{"compound": "MnRuPdAl", "space_group": "No. 216", "method": "GGA-PBEsol", "remark": "not the ground state", "energy of formation [eV/atom]": -0.40}
{"compound": "MgScPdSn", "space_group": "F-43m", "method": "r²SCAN", "energy of formation [eV/atom]": -0.63}